First-principles data

| compound | symmetry | method | result |
|---|---|---|---|
| tetragonal Mn₂Pd₉Y | P4/mmm | r2SCAN | mean Bader charge on yttrium atoms 1.73 e; mean Bader charge on manganese atoms 0.97 e; mean Bader charge on palladium atoms -0.41 e |
| rhombohedral Al₃Ca₂Rh | R3̄m | r2SCAN | mean Bader charge on calcium atoms 1.29 e; mean Bader charge on rhodium atoms -2.18 e; mean Bader charge on aluminum atoms -0.14 e |
| K2PbCr2O8 | R-3m | r2SCAN | mean Bader charge on potassium atoms 0.88 e; mean Bader charge on lead atoms 1.59 e; mean Bader charge on chromium atoms 2.17 e; mean Bader charge on oxygen atoms -0.96 e |
| Ag2GeO3 | P212121 | r2SCAN | mean Bader charge on silver atoms 0.62 e; mean Bader charge on germanium atoms 2.43 e; mean Bader charge on oxygen atoms -1.22 e |
| tetragonal CeN₂SbU | I4mm | r2SCAN | mean Bader charge on cerium atoms 1.87 e; mean Bader charge on uranium atoms 2.16 e; mean Bader charge on antimony atoms -1.10 e; mean Bader charge on nitrogen atoms -1.46 e |
| orthorhombic GeSc₂Zn₃ | Fmmm | r2SCAN | mean Bader charge on scandium atoms 1.48 e; mean Bader charge on zinc atoms -0.57 e; mean Bader charge on germanium atoms -1.24 e |
| orthorhombic InSc₃Zn | Cmcm | r2SCAN | mean Bader charge on scandium atoms 1.14 e; mean Bader charge on zinc atoms -1.34 e; mean Bader charge on indium atoms -1.85 e |
| orthorhombic Bi₂CoO₇S | Pbcm | r2SCAN+U+rVV10 | mean Bader charge on bismuth atoms 1.99 e; mean Bader charge on cobalt atoms 1.41 e; mean Bader charge on sulfur atoms 4.03 e; mean Bader charge on oxygen atoms -1.35 e |